When Cu2MgO4Si [C2/m] is calculated with r²SCAN (remark: doubtful: two programs disagree under PBEsol), the hole mass (harmonic mean over directions) is 3.367 m_e.